Computed values

When a substitutional Zn atom next to Cr at an interstitial site (Zn_{Si}–Crᵢ) in c-silicon (charge -1, spin 5/2, about C3v symmetry, nucleus: Si with 3 Si at 2.34 to 2.38 Å, 1 Zn at 2.45 Å and 1 Cr at 2.68 Å, 2.68 Å from the atom with the most spin, mean of 3 alike) is calculated with HSE06 (remark: rough, as it's sensitive to the k-mesh; the isotropic part lacks core polarization), the isotropic ²⁹Si hyperfine coupling a is 4.07 MHz and the axial ²⁹Si hyperfine coupling b (A∥ = a + 2b) is -1.56 MHz.